Calculated properties

formula & symmetry & case & theory & min. optical phonon freq. at Γ (imag. as negative) [cm-1] \\
\hline
TaZr & P4/nmm & - & HSE & 103.6 \\
Cd₂InPt & P4/mmm & - & MACE-MPA-0 (machine-learned potential) & 45.83 \\
CuPt₂Y & P4/mmm & cell parameters taken from YPt₂Pd & HISS & 49.05 \\
CsIO₃ & Pmn2₁ & - & r²SCAN & 46.41 \\
Hg₂Sb₄SiSn & I-4 & - & LDA & 24.15 \\
BiSbOS2 & Ima2 & - & GGA-PBEsol & -114.0 \\
Al₃InP₂Sb₂ & R3m & (0001) biaxial strain, ε = +1% & GGA-PBEsol & 40.51 \\
Hg₂MgSe₂Te & Imm2 & - & GGA-PBEsol & 23.23 \\
Ag₃Sb & Pmmn & - & MACE-MPA-0 (machine-learned potential) & 46.32 \\
BCo & Pnma & - & HSE & 197.1 \\
AgCl₆Fr₂Mo & Fm-3m & cell parameters taken from Fr₂MoAgBr₆ & optPBE-vdW & -28.39 \\
NbO₄Sc & C2/m & (001) biaxial strain, ε = +2.4% & GGA-PBEsol & -52.95 \\